Computed values

crystal & case & method & remark & result \\
\hline
O-covered Mo(110) (0.50 ML, threefold sites, 2×1) & C atom (bonded to H, 2 C and Mg; C-C 1.39 to 1.44 Å, C-Mg 2.40 Å) of intact adsorbed MgCp2, areal coverage of 0.89 per square nanometer & PBEsol ΔSCF on r2SCAN+rVV10 geometries & not checked against measurements; partly dissociated, with a bond stretched by over 18% & core-level C 1s binding-energy shift (relative to C bonded to H, 2 C and Mg in gaseous MgCp2, after adding the adsorbate-free surface's work function) -0.94 eV \\
hydroxylated m-HfO2(-111) slab with 2.3 singly coordinated and 2.3 bridge-bonded OH groups per nm² of surface & C atom (bonded to 2 H, O and C; one of 4 alike) of intact adsorbed Si(OEt)4, areal coverage of 0.76 per square nanometer & r2SCAN ΔSCF on r2SCAN+rVV10 geometries & not checked against measurements & core-level C 1s binding-energy shift (relative to C bonded to 2 H, O and C in gaseous Si(OEt)4) -0.66 eV; initial-state part of the C 1s shift (relative to C bonded to 2 H, O and C in gaseous Si(OEt)4) 0.32 eV; final-state (screening) part of the C 1s shift (relative to C bonded to 2 H, O and C in gaseous Si(OEt)4) -0.98 eV \\